Calculated properties

Formula  Space group  Theory  Remark  Calculated bandgap [eV]  experiment
thallium hexafluorosilicate  R3̄m  r²SCAN  -  5.7  -
CuNbSe₂  P6₃mc  HSE  -  0.6  -
RbTa₃O₇(O₂)  C2/m  HSE  -  4.0  -
LaAg₂AlS₄  I222  r²SCAN  -  0.6  -
aluminum phosphide  P6₃cm  DD-RSH-CAM  -  3.0  AlP (cubic, F-43m): band gap 2.42 eV
HgSi₆O₁₂  Cmc2₁  DD-r2SCANH with spin-orbit coupling  -  5.4  -
HfV₂N₃  C2/m  r²SCAN  -  0.0  -
Nd₈BiO₄(AsO₄)₇  P1  HSE  4f levels left out  4.0  -
WMo₂C₃  P4/mmm  r²SCAN  -  0.0  -
Y₃W₂SbO₁₂  P2  HSE  -  2.9  -
ordered AgGaSe₀.₅S₁.₅  C2  r2SCAN+rVV10  -  1.4  -
Ge4SeS3  P-1  HSE  -  1.6  -
LaAsS  P2₁/m  r2SCAN+rVV10  -  0.2  -
Cu₁₇AuIn₉Ga₉O₃₆  P3m1  r2SCANh  -  1.6  -
Ba₄₀MoGeBi₁₄O₁₆  I4/mmm  r2SCAN+rVV10  -  0.3  -
B₈SbAs₇  F4̄3m  HSE  -  1.7  -